Simulation summary

We ran r2SCAN+rVV10 on Sc3Zr2Sb3 in P63/mcm and found that its shear modulus is 52 GPa and its Young's modulus (Y) is 132 GPa.

When In₅Rh₂Sc₄ in P2/m, no. 10 is calculated with r2SCAN meta-GGA, the shear modulus is 40 GPa and the Young's modulus (Y) is 102 GPa.

When La₁₂S₂₈Sn₅ in P1, no. 1 is calculated with r2SCAN+rVV10, the shear modulus is 26 GPa and the Young's modulus (Y) is 69 GPa.

We ran r2SCAN meta-GGA on La₄Pt₄Sr in I4/m, no. 87 and found that its shear modulus is 21 GPa and its Young's modulus (Y) is 55 GPa.

When InSbTe₄ in C2/m, no. 12 is calculated with r2SCAN+rVV10, the shear modulus is 14 GPa and the Young's modulus (Y) is 38 GPa.

When TaNbTc2 in Fm-3m is calculated with r2SCAN meta-GGA, the shear modulus is 132 GPa and the Young's modulus (Y) is 338 GPa.

We ran r2SCAN meta-GGA on C₄Ta₃Ti in Pm-3m, no. 221 and found that its shear modulus is 233 GPa and its Young's modulus (Y) is 564 GPa.

We ran r2SCAN+rVV10 on N₆WZr₃ in Ia-3, no. 206 and found that its shear modulus is 121 GPa and its Young's modulus (Y) is 311 GPa.